Simulation summary

Formula, Space group, Functional, Cell volume per atom [A^3/atom]
Sn6As2Te3, No. 166, rev-vdW-DF2, 29.3